When the reaction O-Sn(NMe2)(OH)2* + H2O → O-Sn(OH)3* + HNMe2 (co-reactant's ligand exchange; following O-H* + Sn(NMe2)4 → O-Sn(NMe2)3* + HNMe2 and then O-Sn(NMe2)3* + H2O → O-Sn(NMe2)2(OH)* + HNMe2 and then O-Sn(NMe2)2(OH)* + H2O → O-Sn(NMe2)(OH)2* + HNMe2; the grafted Sn is bonded to one O of the surface) on (101)-oriented alpha-cristobalite SiO2 with a silanol number of 4.9 OH/nm2 (all single silanols) (lateral cell size 1.63 nm²) is calculated with HSE06-D3(BJ)//r2SCAN+rVV10 with a ωB97M-V cluster correction (remark: r2SCAN+rVV10 missed its lab check on barriers), the energy barrier relative to the adsorbed reactants is 0.37 eV, the TS energy relative to isolated reactants is -0.30 eV, the activation barrier for the reverse reaction, starting from the adsorbed products is 1.02 eV and the overall activation energy (maximum energy increase from any state to any later state, including desorption) is 1.29 eV.
When the reaction SiH2Cl2 → SiH2Cl* + Cl* (dissociative adsorption) on adsorbate-free Ge(100) reconstructed p(2×2) with buckled dimers (lateral cell area of 1.28 nm²) is calculated with HSE06-D3(BJ)//r2SCAN+rVV10 (remark: r2SCAN+rVV10 missed its lab check on barriers; a barrierless path may exist), the activation barrier relative to the adsorbed state is 0.24 eV, the ETS relative to separated reactants is -0.35 eV, the reverse barrier is 1.18 eV and the Ea,overall (largest energy increase from any state to a later one) is 0.24 eV.
We ran RPBE//r2SCAN+rVV10 on the reaction MoCl5 → MoCl4* + Cl* (dissociative adsorption) on bare Ni(111) facet (lateral cell area of 0.83 nm²) (remark: r2SCAN+rVV10 missed its lab check on barriers) and found that its activation barrier relative to the adsorbed state is 0.09 eV, its ETS relative to separated reactants is -1.54 eV and its reverse barrier is 0.01 eV.
When the etch step (*N)2(*NH)SiF + HF(g) → (*N)2SiF2···*NH2 (HF adding across the Si-N back bond (to *NH), with a neighbouring group of the surface as the proton's relay) on (0001) surface of β-Si3N4 terminated by OH (6.0 nm⁻²) and NH (6.0 nm⁻²) (1.50 nm² slab model) is calculated with HSE06-D3(BJ)//r2SCAN+rVV10 with a ωB97M-V cluster correction (remark: r2SCAN+rVV10 missed its lab check on barriers; the surface is metastable, as it has a lower form), the activation barrier relative to the adsorbed reactants is 1.37 eV.